DFT results

With HSE, we obtain for a pair made of a Mg-on-Al substitution and a Zr-on-Al substitution in corundum (alumina) (charge -1, spin 1/2, about C1 symmetry, nucleus: Zr with 6 O at 1.97 to 2.21 Å, part of the defect and with the most spin) (remark: hardly checked against measurements for such a metal; the orbital term is left out, and may be large; the isotropic part lacks core polarization) a ⁹¹Zr anisotropic hyperfine coupling constant b (A∥ = a + 2b) of 27.1 MHz.
Calculations on the band of the O-H stretch of hydrogen-bonded OH bonded to Hf and Si (one mode per cell) at the reacting site before the step O-HfBr3* + H → O-HfBr2* + HBr (earlier: HfBr4 binds at O-H and loses Br as HBr) on low-cristobalite SiO₂(101) (single-silanol coverage: 4.9 nm⁻²) (cell covering 1.6 square nanometres) with r²SCAN+rVV10 (remark: not checked against measurements) yield an out-of-plane IR intensity per cell of 0.5 km/mol.
With PBEsol on r²SCAN+rVV10 geometries, we obtain for a shorted capacitor of wurtzite Al0.67Sc0.33N (0001) on Al(111) and under Ru(0001) (8 cation planes thick, ordered alloy with zigzag chains of the rarer cation, fcc Al and hcp Ru strained to fit the film, abrupt single-domain model, polarized toward the top interface) (remark: the same calculation in HSE06 missed its lab check; an electrode reconstructed) an n-type Schottky barrier with polarisation pointing away from the interface of 0.86 eV, an electron injection barrier at the electrode to which the polarization points of 1.56 eV, a Φp (P pointing away from the interface) of 2.10 eV and an EF − EV at the interface that the polarisation points towards of 1.40 eV.
Calculations on the product complex of the gas-phase abstraction Mo((CH3)3CN)2Cl2 + H → Mo((CH3)3CN)2Cl + HCl (spin-1/2 state) with r²SCAN-D4//ωB97X-D3(BJ) (remark: not checked against measurements) yield a ΔH_298 with respect to the isolated reactants of -38.2 kJ mol⁻¹.
Calculations on Si(SiH₃)₃-SiH₃ + OH⁻ + N(CH₃)₄⁺ (aqueous Si–Si cleavage, Si cluster model) (associative reaction path, 1 M etchant as a preformed complex, 3 added explicit waters) with LC-ωPBE-D3(BJ)/SMD//B3LYP-D4 (remark: this method missed its lab check) yield a maximum Gibbs energy rise from the reactants or any minimum to a later transition state at 25 °C of 77.9 kJ mol⁻¹ and a lg(k/s⁻¹) per bond from Eyring theory at 25 °C and c(preassociated etchant) = 1 mol/L of -0.9.
With PBEsol + defect scattering theory, we obtain for a pair made of C in an interstitial position and an Al vacancy defect in hexagonal Al₅W (space group P6₃22, no. 182) (Al(2d) vacancy) (remark: not checked against measurements; only the initial slope, as a whole at.% may add far less) an average residual resistivity per at.% over crystal directions, dilute limit of 50.6 μΩ cm per at.%.
Calculations on a-In-Ga-Mg-O (In:Ga:Mg = 1:1:1) containing an H_i defect (154-atom model no. 6) with r²SCAN (remark: a learned potential made the glass; the activation energy is too high, to judge by measurements on In-Ga-Zn oxides) yield an Em (long-range, from the deepest site), q = +1 of 1.34 eV.
With RPBE on rescaled rev-vdW-DF2 geometries, we obtain for Ta substituting for one N atom 2.1 Å below the (100) surface of TiN (Ta displaced from the lattice site after relaxation) (remark: the same calculation in rev-vdW-DF2 missed its lab check on pure metals; metastable, as a structure with a displaced host atom lies over 1 eV lower) an E_subst(Ta_N) relative to Ta(s) and NH₃(g) − 3/2 H₂ of 10.87 eV and a segregation energy E_seg with respect to the same type of site at a depth of 4.3 Å (negative if this site is favoured) of 0.42 eV.